{"compound": "C15 NpRu₂", "method": "r²SCAN", "imaginary part of the interband dielectric function at 0.5 eV": 100, "imaginary part of the interband dielectric function at 0.75 eV": 72, "imaginary part of the interband dielectric function at 1 eV": 62, "imaginary part of the interband dielectric function at 1.25 eV": 68, "imaginary part of the interband dielectric function at 1.5 eV": 47, "imaginary part of the interband dielectric function at 2 eV": 36}
{"compound": "Sc₂Ru₃Si₄", "space_group": "C2/c", "method": "r²SCAN", "imaginary part of the interband dielectric function at 0.5 eV": 21, "imaginary part of the interband dielectric function at 0.75 eV": 13, "imaginary part of the interband dielectric function at 1 eV": 16, "imaginary part of the interband dielectric function at 1.25 eV": 17, "imaginary part of the interband dielectric function at 1.5 eV": 20, "imaginary part of the interband dielectric function at 2 eV": 22}
{"compound": "Nb2V3Ir", "space_group": "P63/mmc", "method": "r²SCAN", "imaginary part of the interband dielectric function at 0.5 eV": 88, "imaginary part of the interband dielectric function at 0.75 eV": 54, "imaginary part of the interband dielectric function at 1 eV": 45, "imaginary part of the interband dielectric function at 1.25 eV": 38, "imaginary part of the interband dielectric function at 1.5 eV": 38, "imaginary part of the interband dielectric function at 2 eV": 36}
{"compound": "Sr₂CuZn₄Ge₃", "space_group": "P4̄m2", "method": "r²SCAN", "imaginary part of the interband dielectric function at 3 eV": 16, "imaginary part of the interband dielectric function at 5 eV": 7.5}
{"compound": "W5N6", "space_group": "P63/mcm", "method": "r²SCAN", "imaginary part of the interband dielectric function at 3 eV": 9.2, "imaginary part of the interband dielectric function at 5 eV": 11}
{"compound": "HoPtAl", "space_group": "Pnma", "method": "r²SCAN", "imaginary part of the interband dielectric function at 0.5 eV": 42, "imaginary part of the interband dielectric function at 0.75 eV": 44, "imaginary part of the interband dielectric function at 1 eV": 42, "imaginary part of the interband dielectric function at 1.25 eV": 35, "imaginary part of the interband dielectric function at 1.5 eV": 24, "imaginary part of the interband dielectric function at 2 eV": 15}
{"compound": "AgAu₂Zn", "space_group": "Cmmm", "method": "r²SCAN", "imaginary part of the interband dielectric function at 3 eV": 7.7, "imaginary part of the interband dielectric function at 5 eV": 4.1}
{"compound": "Pd2TiIn", "space_group": "Fm-3m", "method": "r²SCAN", "imaginary part of the interband dielectric function at 3 eV": 12, "imaginary part of the interband dielectric function at 5 eV": 7.3}
{"compound": "Sc₃AsN", "space_group": "Cmcm", "method": "r²SCAN", "imaginary part of the interband dielectric function at 3 eV": 10, "imaginary part of the interband dielectric function at 5 eV": 8.8}
{"compound": "Ca₂Cu₄GaGe₃", "space_group": "P4̄m2", "method": "r²SCAN", "imaginary part of the interband dielectric function at 3 eV": 7.5, "imaginary part of the interband dielectric function at 5 eV": 7.5}
{"compound": "Y₂NbNi₉", "space_group": "P4/mmm", "method": "r²SCAN", "imaginary part of the interband dielectric function at 0.5 eV": 5.8, "imaginary part of the interband dielectric function at 0.75 eV": 7.9, "imaginary part of the interband dielectric function at 1 eV": 24, "imaginary part of the interband dielectric function at 1.25 eV": 33, "imaginary part of the interband dielectric function at 1.5 eV": 40, "imaginary part of the interband dielectric function at 2 eV": 37}
{"compound": "NiSbTe", "space_group": "Pmn2₁", "method": "r²SCAN", "imaginary part of the interband dielectric function at 3 eV": 18, "imaginary part of the interband dielectric function at 5 eV": 6.8}
{"compound": "La₃Mg₇Pd₄", "space_group": "C2/m", "method": "r²SCAN", "imaginary part of the interband dielectric function at 0.5 eV": 99, "imaginary part of the interband dielectric function at 0.75 eV": 59, "imaginary part of the interband dielectric function at 1 eV": 37, "imaginary part of the interband dielectric function at 1.25 eV": 31, "imaginary part of the interband dielectric function at 1.5 eV": 22, "imaginary part of the interband dielectric function at 2 eV": 14}
{"compound": "Ni4AlSi3", "space_group": "R3", "method": "r²SCAN", "imaginary part of the interband dielectric function at 3 eV": 12, "imaginary part of the interband dielectric function at 5 eV": 11}
{"compound": "SrYB12", "space_group": "Fm-3m", "method": "r²SCAN", "imaginary part of the interband dielectric function at 3 eV": 4.1, "imaginary part of the interband dielectric function at 5 eV": 8.4}
{"compound": "Sr₂AgIn₃Ga₄", "space_group": "P4̄m2", "method": "r²SCAN", "imaginary part of the interband dielectric function at 0.5 eV": 50, "imaginary part of the interband dielectric function at 0.75 eV": 27, "imaginary part of the interband dielectric function at 1 eV": 23, "imaginary part of the interband dielectric function at 1.25 eV": 23, "imaginary part of the interband dielectric function at 1.5 eV": 28, "imaginary part of the interband dielectric function at 2 eV": 23}